Simulation summary

crystal & symmetry & case & theory & result \\
\hline
cubic WCaBa$_{2}$O$_{6}$ & - & negative charge carriers (e⁻) & r2SCAN + spin-orbit coupling & maximum power factor divided by relaxation time at 300 K 16 ×10¹⁰ W/(m K² s); maximum power factor divided by relaxation time at 600 K 44 ×10¹⁰ W/(m K² s); maximum power factor divided by relaxation time at 900 K 62 ×10¹⁰ W/(m K² s) \\
Zn$_{2}$Sr$_{2}$O$_{2}$SeS & P3m1 & - & r2SCAN meta-GGA & rms vibrational amplitude of strontium along a single axis at T = 298 K 0.097 Å; rms vibrational amplitude of zinc along a single axis at T = 298 K 0.104 Å; rms vibrational amplitude of oxygen along a single axis at T = 298 K 0.097 Å; rms vibrational amplitude of selenium along a single axis at T = 298 K 0.094 Å; rms vibrational amplitude of sulfur along a single axis at T = 298 K 0.093 Å \\
MgZn2-type Au$_{2}$K & - & - & r2SCAN meta-GGA & dω_max/dP 3.9 cm-1/GPa; mode Grüneisen parameter γ(ω$_{max}$) 1.50; lowest mode gamma of vibrations at 50 cm-1 or higher 0.4; bulk modulus 62 GPa \\
Mg$_{4}$B$_{6}$O$_{12}$S & I$\bar{4}$3m & - & r2SCAN meta-GGA & mean energy of the longitudinal polar phonons 83 meV \\